Simulation summary

[r²SCAN shifted to the HSE06 gap] Bi2SnO5 (space group Pnma): refractive index at long wavelengths = 2.27, electronic permittivity = 5.15, refractive index at 589 nm = 2.37, birefringence at long wavelengths = 0.159, birefringence at 589 nm = 0.182, Abbe number = 17
[r²SCAN shifted to the HSE06 gap] Mg2VN3 (space group Cmc21): refractive index at long wavelengths = 2.39, electronic permittivity = 5.70, refractive index at 589 nm = 2.52, birefringence at long wavelengths = 0.119, birefringence at 589 nm = 0.134, Abbe number = 13